Task: estimate the PBE+D3(BJ) result for In (R3̄m, No. 166).
Answer: density of states within about 0.4 eV of the Fermi level 0.439 states/eV per atom